Hf2P2Pd (P63/mmc) / MACE-MPA-0 (machine-learned potential) / E_f: -1.04 eV/atom
GeSSe3Sn (P21/m), nanosheet, 1-layer / r²SCAN+D3(BJ)-ATM / E_f: -0.27 eV/atom
Ba2SrCa (R3m) / HSE06 (remark: doubtful: it includes the strain energy of another functional's geometry) / E_f: 0.04 eV/atom
F12PbPt2Sr (R-3m) / HSE06 / E_f: -2.18 eV/atom
Hf2Si (P-62m) / rev-vdW-DF2 / E_f: -0.73 eV/atom; vs experimental value: Hf2Si (I4/mcm): formation enthalpy = -190 kJ/mol (298 K)
Ta3Pt (Pm-3n) / TPSS (remark: doubtful: it includes the strain energy of another functional's geometry) / E_f: -0.39 eV/atom
Ta2NbW2Mo4 (C2/m) / r²SCAN / E_f: -0.14 eV/atom
BiLuO4 (I41/a) / HSE06 / E_f: -1.98 eV/atom
Ba2CuP2Pd (P-6m2) / r²SCAN / E_f: -0.99 eV/atom
InSc3Zn2 (P4/mmm) / r²SCAN+SOC / E_f: -0.47 eV/atom
NiSi2Sr (R3m) / mBEEF (remark: doubtful: it includes the strain energy of another functional's geometry) / E_f: -0.43 eV/atom
AgInSn (F-43m) / HSE06 (remark: doubtful: it includes the strain energy of another functional's geometry) / E_f: 0.02 eV/atom
AlCu4Zn (C2/m) / PBEsol / E_f: -0.15 eV/atom
Al13Co4 (Pnnm) / r²SCAN+rVV10 / E_f: -0.34 eV/atom
InN4Zr5 (C2/m) / optB88-vdW (remark: doubtful: it includes the strain energy of another functional's geometry) / E_f: -1.17 eV/atom
Pd2SbY (P63/mmc) / optB88-vdW (remark: doubtful: it includes the strain energy of another functional's geometry) / E_f: -0.86 eV/atom